Calculations on trigonal BaZnSbH (space group P3m1) with DFT-LDA (remark: doubtful: it includes the strain energy of another functional's geometry) yield a formation energy from the elements of -0.7 eV/atom.
With optB88-vdW, we obtain for tetragonal TiTaRuAl5 (space group P4/mmm) (remark: doubtful: it includes the strain energy of another functional's geometry) a formation energy from the elements of -0.3 eV/atom.
With vdW-DF2, we obtain for ZnIn2GeN4 (space group I-42m) a formation energy from the elements of 0.0 eV/atom.
Calculations on tetragonal CaIn4Zn2 (space group I4/mmm) with HSE06 hybrid DFT yield a formation energy from the elements of -0.2 eV/atom.
Calculations on orthorhombic TaTi2W2Mo (space group Amm2) with DFT (PBEsol) yield a formation energy from the elements of -0.1 eV/atom.
With BEEF-vdW, we obtain for trigonal Ca2SeH2 (space group P-3m1) a formation energy from the elements of -1.1 eV/atom.
Calculations on Na2ScO6Cl (space group R-3) with r2SCAN meta-GGA yield a formation energy from the elements of -1.2 eV/atom.
With DFT-LDA, we obtain for monoclinic P2Se (space group P2_1/m) (remark: doubtful: it includes the strain energy of another functional's geometry) a formation energy from the elements of 0.0 eV/atom.
With PET-MAD-S 1.6 (machine-learned potential), we obtain for tetragonal TiVPd2Si4 (space group P4/mmm) a formation energy from the elements of -0.4 eV/atom.
With DFT (PBEsol), we obtain for rhombohedral BaZn2Ni (space group R-3m) a formation energy from the elements of -0.2 eV/atom.
Calculations on half-Heusler ScRhTe with DFT (PBEsol) yield a formation energy from the elements of -1.1 eV/atom.
Calculations on trigonal Pb2GeSe2Te (space group P3m1) with MACE-MPA-0 (machine-learned potential) yield a formation energy from the elements of -0.4 eV/atom.
Calculations on rhombohedral Ti4SiN3 (space group R-3m) with r2SCAN meta-GGA yield a formation energy from the elements of -1.6 eV/atom.
With DFT (PBEsol), we obtain for Y3CuAl5 (space group P-62m) a formation energy from the elements of -0.5 eV/atom.
Calculations on tetragonal Hf2PdCu (space group P4/mmm) with PET-OMAD-S (machine-learned potential) yield a formation energy from the elements of -0.4 eV/atom.
With DFT (PBEsol), we obtain for InCu2Bi (space group Pmmn) a formation energy from the elements of 0.1 eV/atom.